PET-OMat-S (machine-learned potential) run on Hg2Be2SeTe3 [P3m1, #156] finished: atomic volume = 28.0 Å3/atom
PET-OMat-S (machine-learned potential) run on Hf2TiRuO8 [C2/m, #12] finished: atomic volume = 11.8 Å3/atom
SevenNet-l3i5 (machine-learned potential) run on BaNbAs2 [P63/mmc, #194] finished: atomic volume = 25.7 Å3/atom
HSEsol run on NbMo [C2/m] finished: atomic volume = 16.2 Å3/atom
PBEsol run on YTiPt6 [P4/mmm, #123] finished: atomic volume = 15.8 Å3/atom
r2SCAN run on CdAlSbSe [R3m] finished: atomic volume = 29.1 Å3/atom
N12 run on CdHgZn2S4 [C2, #5] finished: atomic volume = 22.0 Å3/atom
PBEsol run on TiZrCr [Imma, #74] finished: atomic volume = 16.3 Å3/atom